Calculated properties

Within HSE06, AcNiSb in F-43m, cubic is found to have a computed E_gap of 0.7 eV.

Within r2SCAN, CoGe7 in P-3m1, trigonal is found to have a cell volume per atom of 20 Å³ per atom.

FeI in F-43m, cubic was studied in r2SCAN+U+rVV10, where its maximum local moment m_max equals 2.77 Bohr magnetons, its magnetization equals 0.00 T and its lowest energy among non-FM spin configurations, referenced to FM equals -25 meV per magnetic atom.

Li2Y2FeS5 in P-1 was studied in r2SCAN, where its formation energy from the elements equals -1.8 eV per atom.

Within the learned potential PET-MAD, at its own relaxed structure and not DFT's, WB6 in R-3 is found to have a V0 (MLIP-relaxed structure) of 8.55 Å³ per atom, a MLIP formation energy (MLIP-relaxed structures) of -0.067 eV per atom and a ΔE_MLIP vs. competing phases (all phases MLIP-relaxed) of 122 meV atom⁻¹.

Within DD-RSH-CAM with spin-orbit coupling, Cs4WS5 in P21/m is found to have a computed E_gap of 2.5 eV.

BiAl3Te6 in P63/mcm, hexagonal was studied in r2SCAN+rVV10, where its computed E_gap equals 0.0 eV.

Within r2SCAN+rVV10, InSbO3 in R-3, rhombohedral is found to have a cell volume per atom of 17 Å³ per atom.

Mg3ZnO4 in I4/mmm was studied in r2SCAN, where its shear elastic modulus equals 118 GPa and its Young's modulus of elasticity equals 288 GPa.

Within r2SCAN+rVV10, SrCu2F6 in P21/c, monoclinic is found to have a maximum local moment m_max of 0.76 Bohr magnetons, a magnetization of 0.10 T and a lowest energy among non-FM spin configurations, referenced to FM of -17 meV per magnetic atom.

Within r2SCAN+rVV10, FeTa2Te6 in C2/m, monoclinic (NSP calculation) is found to have a density ρ of 8.40 g cm⁻³, an atomisation energy per atom of 4.29 eV per atom and a N(EF) of 0.631 per eV per atom.

Within PBEsol, PtGaAl in F-43m is found to have a density ρ of 9.42 g cm⁻³, a formation energy ΔEcp relative to the most competing phases of 26 meV atom⁻¹ and a N(EF) of 0.38 per eV per atom.

Within r2SCAN+rVV10, copper diselenide in P1, triclinic is found to have a shear elastic modulus of 19 GPa and a Young's modulus of elasticity of 50 GPa.

Within r2SCAN+U, Ge3MoO6 in C2221, orthorhombic is found to have a computed smallest direct gap of 1.36 eV.

Hf4Mo3Mn5 in P-6m2 was studied in r2SCAN, where its cell volume per atom equals 17 Å³ per atom.

Ti6Co2AuC6 in Cmme, orthorhombic was studied in r2SCAN (remark: the magnetic order is undecided), where its maximum local moment m_max equals 1.67 Bohr magnetons, its magnetization equals 0.00 T, its absolute value of the spin polarization at EF equals 0.00 % and its lowest energy among non-FM spin configurations, referenced to FM equals -2.6 meV per magnetic atom.